According to r2SCAN+rVV10, HfO2 (Pca2₁) doped with Ti at 6.25% of the cation sublattice (clamped to the polar phase's (111) plane at -2% biaxial strain, in its own lowest orientation, one quasi-random Hf30Ti2O64 cell) has an effective coordination number of Ti of 6.3, a mean Ti bond length of 2.020 angstrom, an effective coordination number of Hf of 6.8, a mean Hf bond length of 2.115 angstrom, an effective coordination number of O of 3.4 and a mean O bond length of 2.106 angstrom.